DFT results

1. Na2HOBr (P21/m): HLE16 ⟨ε_∞⟩ 2.120, n_avg (long-wavelength limit, mean over directions) 1.456